DFT results

1. SbNbO4 (Cmc21): DFT-PBEsol E_f -2.1 eV per atom
2. V3CoGaTe8 (R3m): SevenNet-0 (machine-learned potential) E_f -0.3 eV per atom